DFT results

With HSE06 hybrid DFT, we obtain for β-germanium tetrabromide a calculated band gap of 4.2 eV.